Calculated properties

Calculations on KLaAs (Imm2) (at 4 GPa) with revTPSS yield an electronic DOS in a window of about ±0.2 eV centered on the Fermi energy of 0.571 states/eV per atom.
Calculations on Ta₂IrAl₅ (C2/m, no. 12) (+1.2% uniaxial deformation along [010]) with r2SCAN yield an electronic DOS in a window of about ±0.2 eV centered on the Fermi energy of 0.491 states/eV per atom, an energy difference ΔE with respect to the unstrained lattice of 1.575 meV atom⁻¹ and a tension-positive uniaxial stress of 2.628 GPa.
Calculations on SrAgBi (P-6m2, no. 187) with MS-PBEl yield an electronic DOS in a window of about ±0.2 eV centered on the Fermi energy of 0.212 states/eV per atom and an average vF of 4.026 10⁵ m/s.
Calculations on Hf₂NbSe₂Te₄ (P3m1, no. 156) ((0001) plane strained biaxially by +3%) with LDA+SOC yield an electronic DOS in a window of about ±0.2 eV centered on the Fermi energy of 0.448 states/eV per atom.
With HLE17, we obtain for KSnTe₂ (I4/mcm, no. 140) an electronic DOS in a window of about ±0.2 eV centered on the Fermi energy of 0.356 states/eV per atom.
Calculations on Ti2Ag2CoCuAl2 (P-4m2) with r2SCAN yield an electronic DOS in a window of about ±0.2 eV centered on the Fermi energy of 0.472 states/eV per atom and a spin polarization ratio near the Fermi energy of -35.58 %.
Calculations on CsRbIrCl₄Br₂ (I-4m2, no. 119) ((001) plane strained biaxially by +1.2%) with AM05 (remark: doubtful: the average over energy may be far from the value at the Fermi level itself, and can even change the other way) yield an electronic DOS in a window of about ±0.2 eV centered on the Fermi energy of 0.843 states/eV per atom.
With r2SCAN+rVV10, we obtain for Pd₅ZnAl₂ (Cmmm, no. 65) an electronic DOS in a window of about ±0.2 eV centered on the Fermi energy of 0.189 states/eV per atom.